compound	symmetry	system	functional	remark	mean electron effective mass [electron masses]
WMo3S8	Cm	-	r2SCAN+D3(BJ)	-	0.73
Mg2CdZnO4	Cm, #8	-	WC	-	0.21
InGaSSe	P3m1, #156	-	PBE+D3	-	0.13
Mg4Cd2SSe2Te3	Cm	-	GGA-PBE	-	0.18
In2AlGaO6	R3, #146	-	GGA-PBE	-	0.21
CsRbScTlCl6	F-43m	-	GGA-PBE	-	1.66
Cs2BrCl	P4/mmm, #123	-	r²SCAN	-	0.34
Al5GaP2As4	Cm, #8	-	rev-vdW-DF2	doubtful	0.33
Ag10P2S8I3Cl	Cm	-	WC	-	0.19
Th2SeS5	Pm, #6	sheet, 1 layer thick	r2SCAN+D3(BJ)	doubtful	0.40
MoO3-II	P21/m	sheet, 1 layer	r²SCAN	-	0.66
Ti2GeSiO8	C2	-	GGA-PBEsol	doubtful	4.54
Ag8S3O	F-43m	-	GGA-PBEsol	-	0.38
HfZrSiN4	I2_12_12_1, #24	-	GGA-PBE	-	0.57
GeSn2Si3N8	Pm, #6	-	r²SCAN	-	0.34
Al4SiO8	C2/m, #12	-	LDA	-	0.40
Cd8Te6SeS	F-43m	-	GGA-PBE	-	0.05
Al5InGa2P6As2	P1, #1	-	r2SCAN+rVV10	doubtful	0.33
Sb4S3Se3	P2/m	sheet, 2 layers	PBE+D3	-	0.14
ScGeBiTe4	R3m, #160	-	LDA	-	0.45
Mg2CdZn3O6	R3, #146	-	LDA	-	0.21
W2SSe3	Pmc2_1, #26	-	PBE+D3(BJ)	doubtful	0.64
Na2CrO4	Cmcm	-	LDA+U	doubtful	3.39
MoSeTe	R3m, #160	sheet, 2-layer stack	PBE+D3(BJ)	-	0.62